## K3Br2I [P-6m2]
GGA-PBEsol results
calculated smallest direct gap: 3.463 eV

## AlGa3P4 [P3m1, no. 156], +2% strain along the [0001] axis, no transverse cell relaxation
MACE-MPA-0 (machine-learned potential) results
strain energy per atom: 4.743 meV/atom
tension-positive uniaxial stress: 3.555 GPa

## Sn2SSe3 [P-3m1, no. 164], pressure: 1 GPa
r2SCAN+D3(BJ) results
remark: doubtful
m_h* (harmonic average over directions): 0.908 m₀

## Sc2Ti2O7 [C2/m], +1.5% biaxial strain in the (010) plane
r²SCAN results
lattice parameter a: 6.469 Å
lattice constant b: 8.760 Å
unit cell dimension c: 5.259 Å
crystal density: 3.371 g/cm3
mean nearest-neighbour distance: 1.882 Å
shortest center-to-vertex distance in the Sc coordination polyhedron: 2.061 Å

## AlBN2 [R3m]
PBEsol+D3(BJ) results
calculated smallest direct gap: 3.834 eV

## NaLiO8Cl2 [Amm2], +1.2% biaxial strain in the (100) plane
HSE03 results
calculated bandgap energy: 7.0 eV

## Ge3Bi2Se3Te3 [C2/m, no. 12]
GGA-PBE results
avg. NN distance at the Bi site (6 neighbors): 3.044 Å

## In2PAs [P-4m2, no. 115], pressure: 0.5 GPa
GGA-PBEsol results
minimum optical phonon frequency ω_min at the Γ point (imaginary modes negative): 54.68 cm^-1

## WVTi2Si8 [C222, no. 21]
r²SCAN results
crystal density: 5.723 g/cm3
mean nearest-neighbour distance: 2.491 Å
lattice parameter a: 8.159 Å
lattice constant b: 8.475 Å
unit cell dimension c: 4.659 Å
avg. NN distance at the W site (10 neighbors): 2.661 Å

## Ta2NbCo9 [P-3m1], +2% biaxial strain in the (10-10) plane
GGA-PBE results
electronic density of states near the Fermi level (within about 0.4 eV): 1.145 states/eV per atom
average in-plane stress (σ_xx + σ_yy)/2 (tensile > 0): 8.817 GPa

## B3 aluminum antimonide, lattice fixed to that of GaSb
GGA-PBE results
calculated smallest direct gap: 1.327 eV
experiment: unstrained AlSb (F-43m): smallest direct gap 2.22 eV (300 K)

## TlBaSiH [P3m1, no. 156]
MS2 results
remark: doubtful: it includes the strain energy of another functional's geometry
formation energy from the elements: -0.2 eV/atom

## Zn2RbBO3H2 [R32, no. 155]
SCAN results
atomic volume: 14 A^3/atom

## Na4Cr3CoO8 [P2/m]
r²SCAN results
net magnetic moment μ: 0.2 μB/atom

## Ni4PtPdFe2 [Pmm2, no. 25]
GGA-PBEsol results
crystal density: 11.33 g/cm3
mean nearest-neighbour distance: 2.503 Å
lattice parameter a: 3.610 Å
lattice constant b: 3.638 Å
unit cell dimension c: 7.231 Å
avg. NN distance at the Pd site (12 neighbors): 2.595 Å

## MoWS2Te2 [P-6m2, no. 187], biaxially strained by -1% in the (10-10) plane
rev-vdW-DF2 results
calculated bandgap energy: 0.0 eV